First-principles data

P42/nmc tetragonal Hf0.25Zr0.75O2 containing 3.12% titanium on the metal sites, fully relaxed Zr24Hf7TiO64 supercell, one special quasi-random structure; DFT (r2SCAN) (remark: not checked against measurements); computed band gap (counting any defect levels): 3.91 eV
Y:Hf0.75Zr0.25O2 in the antipolar Pbca phase, 12.5 cation% Y, with compensating V_O on 3.12% of O sites, fully relaxed Hf21Zr7Y4O62 supercell, one special quasi-random structure; r²SCAN+rVV10 (remark: not checked against measurements); computed band gap (counting any defect levels): 4.28 eV
Y-doped monoclinic Hf0.25Zr0.75O2 (P21/c) with Y on 6.25% of cation sites and charge-compensating vacancies on 1.56% of O sites, fully relaxed Zr23Hf7Y2O63 supercell, one special quasi-random structure; hybrid DFT (HSE06) (remark: not checked against measurements); computed band gap (counting any defect levels): 5.27 eV
ZB AlN containing 4.17% strontium and 4.17% titanium (cation basis), fully relaxed Al44Sr2Ti2N48 supercell, one special quasi-random structure; r²SCAN+rVV10 (remark: the same calculation in HSE06 missed its lab check); computed band gap (counting any defect levels): 2.04 eV
ZnS with 50% cation-site Cd doping in the layered-hexagonal (h-BN-type) phase, layers held planar, fully relaxed Zn24Cd24S48 supercell, one special quasi-random structure; HSE06 on r²SCAN+rVV10 geometries (remark: this method missed its lab check); computed band gap (counting any defect levels): 2.42 eV
Pca2₁ HfO2 with 6.25% Ca on cation sites, compensated by vacancies on 3.12% of O sites, (111) film under 0% biaxial strain, one quasirandom Hf30Ca2O62 supercell, lowest of the unconstrained polarization-reversal paths found, 32 f.u. reversed; HSE06 on r²SCAN+rVV10 geometries; computed band gap (at the transition state): 5.19 eV
Tb-doped monoclinic HfO2 (P21/c) with Tb on 18.8% of cation sites and charge-compensating vacancies on 4.69% of O sites, fully relaxed Hf26Tb6O61 supercell, one special quasi-random structure; HSE06 on r²SCAN+rVV10 geometries (remark: not checked against measurements; 4f levels left out); computed band gap (counting any defect levels): 5.43 eV
polar orthorhombic (Pca21) ZrO2 with Zn on 6.25% of the cation sites and Mo on 6.25% of the cation sites, stress-free, one quasi-random Zr28Zn2Mo2O64 cell; DFT-LDA (remark: not checked against measurements); computed band gap (counting any defect levels): 1.90 eV
Ho:ZrO2 in the antipolar Pbca phase, 18.8 cation% Ho, with compensating V_O on 4.69% of O sites, fully relaxed Zr26Ho6O61 supercell, one special quasi-random structure; r²SCAN+rVV10 (remark: not checked against measurements; the antipolar phase is strongly distorted; a more distorted form of the stress-free antipolar phase is lower; 4f levels left out); computed band gap (counting any defect levels): 3.90 eV
Pca2₁ ZrO2 with 6.25% La on cation sites, compensated by vacancies on 1.56% of O sites, (111) thin film, in-plane biaxial strain +1%, one Zr30La2O63 quasirandom supercell, homogeneous ferroelectric switching with the path passing through the tetragonal polymorph; HSE06 on r²SCAN+rVV10 geometries (remark: the tetragonal structure is distorted); computed band gap (at the transition state): 4.90 eV
Pca2₁ ZrO2 with 6.25% Nd on cation sites, compensated by vacancies on 1.56% of O sites, epitaxial constraint: polar phase (111), biaxial strain +2%, orientation of lowest energy for this phase, 1 SQS, Zr30Nd2O63; HSE06 on r²SCAN+rVV10 geometries (remark: not checked against measurements; 4f levels left out); computed band gap (counting any defect levels): 4.88 eV
wurtzite ZnO in which Li replaces 8.33% of the cations and 4.17% of the O sites are left vacant for charge compensation, zero external stress, single Zn44Li4O46 SQS cell, concerted ferroelectric switching via layered hexagonal geometry; HSE06 on r²SCAN+rVV10 geometries; computed band gap (at the transition state): 2.43 eV
Ruddlesden-Popper phase Sr4Ti3O10 with 2 Zr substituted for Ti in a cell of 2 formula units, space group P21/c, lowest-energy configuration sampled, fully relaxed at zero pressure; DD-PBE0 on r²SCAN+rVV10 geometries (remark: not checked against measurements; the Ruddlesden-Popper cell can't hold tilts that may lower it); computed band gap: 3.76 eV
AcBbA BcCaB-stacked bilayer In2S3 (α-In2Se3 structure) with the tetrahedral sides facing each other, out-of-plane pressure of 4 GPa, stacking labeled bottom to top, anions in uppercase; DFT-LDA (remark: not checked against measurements; a layer's own planes slip at some shifts, so it may keep its form only by symmetry); computed band gap: 0.96 eV
GaN in the flat-layer P6_3/mmc-type hexagonal structure (planarity imposed), with Ca on 16.7% and Si on 16.7% of cation sites, pinned to the wurtzite polymorph's (0001) surface mesh, biaxial in-plane strain of -2%, cation disorder from a single Ga32Ca8Si8N48 SQS; HSE06 on r²SCAN+rVV10 geometries (remark: this method missed its lab check); computed band gap (counting any defect levels): 1.87 eV
baddeleyite-type (P21/c) ZrO2 with Sc substituting 6.25% of the cations, dopant-compensating vacancies on 1.56% of the O sites and additional uncompensated vacancies on 3.12% of the O sites, fully relaxed Zr30Sc2O61 supercell, one special quasi-random structure; HSE06 on r²SCAN+rVV10 geometries (remark: not checked against measurements); computed band gap (counting any defect levels): 1.39 eV
Mg/Mo co-substituted Pca2₁ HfO2 (Mg on 3.12% of cation sites, Mo on 3.12% of cation sites), zero stress, one Hf30MgMoO64 SQS supercell, best unconstrained minimum-energy path found for switching 32 f.u.; HSE06 on r²SCAN+rVV10 geometries; computed band gap (at the transition state): 3.56 eV
Sr-Hf co-doped wurtzite AlN with 8.33% Sr and 8.33% Hf on the cation sites, zero external stress, single Al40Sr4Hf4N48 SQS cell, concerted ferroelectric switching via layered hexagonal geometry; HSE06 on r²SCAN+rVV10 geometries; computed band gap (at the transition state): 3.35 eV
Pca2₁ Hf0.5Zr0.5O2 with 3.12% Ba on cation sites, compensated by vacancies on 1.56% of O sites, (001) film with εxx = εyy = +1% in the film plane, one Zr16Hf15BaO63 SQS supercell, homogeneous reversal via space group Pbcm, O atoms traversing the cation planes; HSE06 on r²SCAN+rVV10 geometries; computed band gap (at the transition state): 4.89 eV
Be-doped monoclinic HfO2 (P21/c) with Be on 3.12% of cation sites and charge-compensating vacancies on 1.56% of O sites, epitaxial constraint: polar phase (111), biaxial strain 0%, orientation of lowest energy for this phase, 1 SQS, Hf31BeO63; HSE06 on r²SCAN+rVV10 geometries (remark: not checked against measurements; the monoclinic phase is strongly distorted); computed band gap (counting any defect levels): 5.73 eV
antipolar o-ZrO2 (Pbca) with uncompensated V_O on 3.12% of O sites, epitaxially constrained to the polar phase's +2% biaxially strained (111) plane, in its own most stable orientation, Zr32O62 cell; HSE06 on r²SCAN+rVV10 geometries (remark: not checked against measurements); computed band gap (counting any defect levels): 1.90 eV
bilayer of BiTeCl (Te-Bi-Cl from the bottom) on BiTeCl (Cl-Bi-Te from the bottom) in AcB CbA stacking, stacking written from the bottom layer up, anion sites capitalized; r²SCAN+rVV10 (remark: not checked against measurements); computed band gap: 1.66 eV
6L MoS2 with layer sequence AbA–BcB–AbA–CaC–AbA–BcB (bottom to top), stacking written from the bottom layer up, anion sites capitalized; HSE06 on r²SCAN+rVV10 geometries (remark: not checked against measurements); computed band gap: 1.47 eV
layered hexagonal (held flat) AlN with Sr on 4.17% of the cation sites and Hf on 4.17% of the cation sites, stress-free, one quasi-random Al44Sr2Hf2N48 cell; HSE06 on r²SCAN+rVV10 geometries (remark: this method missed its lab check); computed band gap (counting any defect levels): 3.86 eV